{"formula": "LiCrSnS4", "sg": "Imma, No. 74", "xc": "r2SCAN meta-GGA", "per-atom electron population of the occupied Cr(3d) states": 4.6, "barycentre of the filled part of the Cr 3d band referenced to the valence band edge Ev [eV]": -1.66, "per-atom electron population of the occupied Sn(5s) states": 1.2, "barycentre of the filled part of the Sn 5s band referenced to the valence band edge Ev [eV]": -7.60, "per-atom electron population of the occupied Sn(5p) states": 1.9, "per-atom electron population of the occupied S(3p) states": 4.7}
{"formula": "GaTe", "sg": "R-3m", "xc": "r2SCAN+rVV10", "11 component of the elastic stiffness tensor in Voigt notation [GPa]": 77.7, "12 component of the elastic stiffness tensor in Voigt notation [GPa]": 20.6, "13 component of the elastic stiffness tensor in Voigt notation [GPa]": 9.2, "33 component of the elastic stiffness tensor in Voigt notation [GPa]": 30.8, "44 component of the elastic stiffness tensor in Voigt notation [GPa]": 10.1, "14 component of the elastic stiffness tensor in Voigt notation [GPa]": 0.5}
{"formula": "Ca2Cu2Zn3", "sg": "C2/m, No. 12", "xc": "r2SCAN meta-GGA", "spectral width of the indefinite-permittivity range [eV]": 0.00, "average interband ε₂ between 800 and 2500 nm": 37}
{"formula": "Ba2CuAu3Ge4", "sg": "P-4m2, No. 115", "xc": "r2SCAN meta-GGA", "remark": "metallic, and in good metals electrons carry most of the heat", "bulk modulus divided by modulus of rigidity": 2.41, "speed of longitudinal sound waves [km/s]": 3.55, "transverse sound velocity [km/s]": 1.83, "average elastic wave velocity vm [km/s]": 2.05, "θD [K]": 218, "κL,min [W m-1 K-1]": 0.51}
{"formula": "Y2PtZn", "sg": "Fm-3m", "xc": "r2SCAN meta-GGA", "minimum yttrium–platinum bond distance d_min [Å]": 3.04, "minimum yttrium–zinc bond distance d_min [Å]": 3.04}
{"formula": "LaIrSi", "sg": "P63/mmc", "xc": "r2SCAN meta-GGA", "real permittivity ε′ at 633 nm": -0.13, "imaginary dielectric function ε2(633 nm)": 13}
{"formula": "Co7Ni5", "sg": "Pmm2, No. 25", "xc": "r2SCAN meta-GGA", "D(EF) [per eV per atom]": 0.97}
{"formula": "RbAl2Br8", "sg": "C2/m, No. 12", "xc": "r2SCAN+rVV10", "Al NQCC (absolute value) [MHz]": 5.88, "max. NQR freq. (Al) [MHz]": 1.76}
{"formula": "Ti3FeNi2", "sg": "P4/mmm, No. 123", "xc": "r2SCAN meta-GGA", "per-atom electron population of the occupied Ti(3d) states": 2.9, "occupied Ti 3d band center relative to the Fermi level [eV]": -2.26, "per-atom electron population of the occupied Fe(3d) states": 6.9, "occupied Fe 3d band center relative to the Fermi level [eV]": -2.07, "per-atom electron population of the occupied Ni(3d) states": 8.8, "occupied Ni 3d band center relative to the Fermi level [eV]": -2.44}
{"formula": "Sc2H2BrCl3", "sg": "P3m1, No. 156", "xc": "r2SCAN+rVV10", "mean Sc Bader volume [Å³]": 9.5, "mean H Bader volume [Å³]": 6.2, "mean Br Bader volume [Å³]": 29.1, "mean Cl Bader volume [Å³]": 26.2}
{"formula": "AgAl5Se8", "sg": "C2, No. 5", "xc": "r2SCAN meta-GGA", "DOS effective mass md* of the conduction band [mₑ]": 0.27, "effective density of states in the conduction band at 300 K [cm^-3]": 3.5e+18, "energy separation to the next conduction band [eV]": 0.35, "mh* [mₑ]": 1.5, "hole density-of-states effective mass [mₑ]": 2.0, "NV (300 K) [cm^-3]": 6.9e+19}
{"formula": "ordered Sr0.5Ca0.5SnAs", "sg": "P4mm, No. 99", "xc": "r2SCAN+rVV10", "DOS(EF) (with SOC) [per eV per atom]": 0.26}
{"formula": "Ti10CrSb5", "sg": "I422, No. 97", "xc": "r2SCAN meta-GGA", "Ti 3d projected DOS at the Fermi level (states/eV per Ti atom)": 1.04, "Cr 3d projected DOS at the Fermi level (states/eV per Cr atom)": 0.78, "Sb 5s projected DOS at the Fermi level (states/eV per Sb atom)": 0.008, "Sb 5p projected DOS at the Fermi level (states/eV per Sb atom)": 0.073}
{"formula": "Hf3ZrZn8", "sg": "P3m1", "xc": "r2SCAN meta-GGA", "calculated E_gap with SO coupling [eV]": 0.00}
{"formula": "Ba2LaNbO6", "sg": "I4/m, No. 87", "xc": "HSE06 hybrid DFT", "calculated lowest direct bandgap [eV]": 4.68, "calculated E_gap with SO coupling [eV]": 4.56}
{"formula": "molysite (FeCl3)", "sg": "R-3", "xc": "HSE06 hybrid DFT", "calculated lowest direct bandgap [eV]": 2.95}
{"formula": "Sr2BiMnSe5", "sg": "Cmc21, No. 36", "xc": "r2SCAN+rVV10", "minimum manganese–selenium bond distance d_min [Å]": 2.39, "minimum bismuth–selenium bond distance d_min [Å]": 2.73, "minimum strontium–selenium bond distance d_min [Å]": 3.12}
{"formula": "KCu(HSeO3)2Cl", "sg": "P2/c", "xc": "r2SCAN+U", "Vzz at the K nucleus [×10²¹ V/m²]": -1.31, "K-site field-gradient asymmetry parameter": 0.99, "K NQCC (absolute value) [MHz]": 1.92, "max. NQR freq. (K) [MHz]": 1.10, "Vzz at the Cu nucleus [×10²¹ V/m²]": -17.8, "Cu-site field-gradient asymmetry parameter": 0.60}
{"formula": "MoRhIr2", "sg": "Ama2, No. 40", "case": "Ir-193 Mossbauer data", "xc": "r2SCAN meta-GGA", "average isomer shift relative to Ir metal [mm/s]": 0.71}
{"formula": "BaRhZnIn2", "sg": "P4/mmm, No. 123", "xc": "r2SCAN meta-GGA", "D(EF) [per eV per atom]": 0.67}
{"formula": "Y2Ni3RhGe4", "sg": "P-4m2, No. 115", "xc": "r2SCAN meta-GGA", "D(EF) [per eV per atom]": 0.43}
{"formula": "WCo2RuP4", "sg": "P-6m2, No. 187", "xc": "r2SCAN meta-GGA", "maximum ρλ over the transport axes [×10⁻¹⁶ Ω m²]": 45.3}
{"formula": "MgIn9Bi2", "sg": "P4/mmm, No. 123", "xc": "r2SCAN meta-GGA", "volume per atom [Å³ per atom]": 27}
{"formula": "K2Ag2TiTe4", "sg": "C222, No. 21", "xc": "r2SCAN+rVV10", "average Bader charge of K [e]": 0.82, "average Bader charge of Ag [e]": 0.03, "average Bader charge of Ti [e]": 1.47, "average Bader charge of Te [e]": -0.80}